Calculated properties

## Nb2Hf4TiTaSi8 (Cmmm)
GGA-PBE results
remark: doubtful: it includes the strain energy of another functional's geometry
energy of mixing ΔE_mix (reference states: TiHf2NbSi4 and TaHf2NbSi4, both in space group Pmmm): -1.271 meV/atom